trigonal SrGaGeH (space group P3m1, No. 156) / r²SCAN / formation energy: -0.59 eV/atom
NaBaLaI6 (space group P3) / r2SCAN+rVV10 / formation energy: -1.79 eV/atom
SrSnS2 (space group Pm) / vdW-DF3-opt2 / formation energy: -1.42 eV/atom
orthorhombic Cr2Ti3CN4 (space group Immm, No. 71) / r²SCAN / formation energy: -1.31 eV/atom
cubic YPd6Pb (space group Fm-3m, No. 225) / GGA-PBEsol / formation energy: -0.57 eV/atom
FeCuBe2 (space group P4/mmm) / r²SCAN / formation energy: -0.09 eV/atom
Sc4Ru3Cl2 (space group I4/mmm) / r2SCAN+rVV10 / formation energy: -1.07 eV/atom
cubic Ba2P (space group Fm-3m, No. 225) / r²SCAN / formation energy: -1.02 eV/atom
tetragonal BaCd2Pb2 (space group I4/mmm, No. 139) / r2SCAN+rVV10 / formation energy: -0.38 eV/atom
hexagonal LiZnP (lithium zinc phosphide) (space group P63mc, No. 186) / GGA-PBEsol / formation energy: -0.53 eV/atom
ThSnPo (space group P4/nmm) / r2SCAN+rVV10 / formation energy: -0.95 eV/atom
K3Be2F7 (space group C2/c), no spin / r2SCAN+rVV10 / formation energy: -3.35 eV/atom
hexagonal La3RuIr2Sn3 (space group P-62m, No. 189) / r²SCAN / formation energy: -0.78 eV/atom
Y3Zn11 (space group Immm) / r2SCAN+rVV10 / formation energy: -0.38 eV/atom
rhombohedral chromium sesquiselenide / r2SCAN+rVV10 / formation energy: -0.83 eV/atom [expt.: Cr2Se3 (phase not stated): formation enthalpy = -268 kJ/mol (derived from transport rate data, chemical transport rates)]
LiY3SiS7 (space group P63) / r²SCAN / formation energy: -1.92 eV/atom